First-principles data

orthorhombic LaRhIn2 (space group Cmcm); HISS; calculated bandgap energy 0.00 eV
MgY2ScAs (space group P4/mmm); GGA-PBEsol; average volume per atom 29.1 Å3/atom
rhombohedral LaNiSi2 (space group R3m); r2SCAN+rVV10; average volume per atom 18.5 Å3/atom
Li2BaSrP2 (space group P-3m1); r²SCAN; conduction-band effective mass 0.51 m0
rhombohedral Mg2RhAl3 (space group R-3m); r²SCAN; formation enthalpy -0.46 eV atom⁻¹
wurtzite CdO, uniaxial [1-100] strain of +1%; HSE; calculated bandgap energy 0.87 eV [experiment: unstrained CdO (rock-salt, Fm-3m): band gap = 0.8 eV (298 K, indirect)]
rhombohedral HfZrCr3Mo (space group R3m); PET-OMat-S (machine-learned potential); bulk modulus 175 GPa
orthorhombic Pt2IrGe (space group Fmmm); GGA-PBEsol; bulk modulus 259 GPa
tetragonal KAgH2F4 (space group I422); GGA-PBEsol; lowest zone-center optical phonon frequency (negative if imaginary) -65.18 cm^-1; ⟨ε∞⟩ 2.434; long-wavelength refractive index n∞ averaged over polarisation directions 1.560; extraordinary minus ordinary refractive index -0.007
orthorhombic Sc2InN3 (space group Immm), (010) in-plane biaxial strain of +1.6%; r²SCAN; strain energy Es 6.385 meV/atom; average of the two in-plane principal stresses (tension taken as positive) 5.455 GPa
monoclinic Ca6Se3O2 (space group C2/m); r²SCAN (remark: without LO-TO splitting); top zone-centre optical mode 310 cm^-1
trigonal Co2InGe2 (space group P-3m1); TM; formation enthalpy -0.12 eV atom⁻¹
tetragonal Ba2TiS2Se2 (space group I4/mmm), with the lattice vectors of Ba2HfS2Se2; LDA; density of electronic states g(E) within roughly 0.2 eV on either side of the Fermi level 0.361 states/eV per atom
tetragonal Pb6CdSe7 (space group I4/mmm), (110) in-plane biaxial strain of -0.5%; GGA-PBEsol; calculated Eg^dir 0.271 eV
LiRh2NiC (space group P4/mmm), on the lattice of MgRh2NiC; GGA-PBEsol; density of electronic states g(E) within roughly 0.2 eV on either side of the Fermi level 0.867 states/eV per atom; max. atomic spin moment ms 0.000 μ_B
monoclinic MgAg2SnSe3Te (space group Cm); GGA-PBEsol; calculated bandgap energy 0.00 eV